Computed values

1. Sc3As2S, (10-10)-oriented slab, t_film ≈ 10 Å, surface ∥ parent {211}_cubic, outermost Sc → Bi: HSE06 (remark: doubtful) E_vac − EF 4.18 eV
2. Fe4Mo(110) surface (I4/m), 9.0-Å-thick slab: PBEsol E_vac − EF 4.18 eV
3. ZnAg8Au2(110) surface (C2/m), 7.8-Å-thick slab: PBEsol E_vac − EF 4.35 eV
4. PtNi(11-20) surface (P3m1), 6.7-Å-thick slab: PBEsol E_vac − EF 4.96 eV
5. NpSe (Fm-3m), (110) surface, 10.1 Å film: r²SCAN E_vac − EF 2.69 eV
6. Ag2AuMg3, (101)-oriented slab, t_film ≈ 9 Å, surface ∥ parent {310}_cubic, outermost Ag → Cu: r²SCAN E_vac − EF 3.65 eV
7. In2MgAs2(0001) surface (P6_3/mmc), 8.6-Å-thick slab: PBEsol E_vac − EF 4.01 eV
8. Ga2Mo3VC2(11-20) surface (P3m1), 6.0-Å-thick slab: LDA E_vac − EF 4.33 eV
9. Ni3RhSi2(010) surface (Pmc2_1), 20.7-Å-thick slab: r2SCAN+rVV10 E_vac − EF 4.71 eV
10. CeCuAl (P-62m), (10-10) surface, 5.9 Å film: PBEsol E_vac − EF 2.73 eV
11. Cu3Ag2Pt(11-20) surface (R3m), 6.8-Å-thick slab: r²SCAN E_vac − EF 4.42 eV
12. PtCo(10-10) surface (P-3m1), 6.9-Å-thick slab: PBEsol (remark: doubtful: the cells may differ in a second way, such as a distortion that only some of them made, so their differences needn't come from the stated change) E_vac − EF 5.41 eV
13. In3Ru(100) surface (P4_2/mnm), 17.5-Å-thick slab: vdW-DF3-opt2 E_vac − EF 4.25 eV
14. NiNbGe(010) surface (Pnma), 5.6-Å-thick slab: SG4 E_vac − EF 4.53 eV
15. Cu2Hf(10-11) surface (P6/mmm), 15.6-Å-thick slab: PBEsol E_vac − EF 4.24 eV
16. TaRuRhGa (I-4m2), (100) surface, 6.2 Å film: TM E_vac − EF 4.60 eV